compound  space group  theory  remark  hole mass (harmonic mean over directions) [m_e]
Ti2Ni2InP  R3m  r²SCAN  doubtful: the gap is so narrow that the bands may be inverted  0.666